1. 2H-MoTe2 (space group P63/mmc), Cd on Mo's site: r2SCAN+rVV10 Bader charge of the Cd atom (defect charge +2) 0.45 e
2. alpha-TeO₂ (space group P4₁2₁2), substitutional Cd on the Te site (Cd_{Te}): r2SCAN (remark: this charge state isn't settled) Bader charge of the Cd atom (defect charge 0) 1.41 e, Bader charge of the Cd atom (defect charge -2) 1.38 e